Calculated properties

| Compound | Method | Remark | Bond strength (BDE, 0 K) [eV] |
|---|---|---|---|
| the gas-phase dissociation YCl2I → YClI + Cl | ωB97M-V//ωB97X-D3(BJ) | not checked against measurements | 5.37 |
| the gas-phase dissociation WHF3 → WHF2 + F | CCSD(T)//ωB97X-D3(BJ) | not checked against measurements; a ground state's spin is unsure | 5.53 |